| compound | symmetry | functional | E_form [eV atom⁻¹] |
|---|---|---|---|
| orthorhombic TlNaBr4 | Cmcm, No. 63 | r2SCAN+rVV10 | -0.96 |
| monoclinic TmDy2Rb3Te6 | C2/m, No. 12 | r2SCAN+rVV10 | -1.64 |
| orthorhombic RuGe | Pnma, No. 62 | DFT-r2SCAN | -0.22 |
| monoclinic RuY3Ge3 | C2/m, No. 12 | DFT-r2SCAN | -0.91 |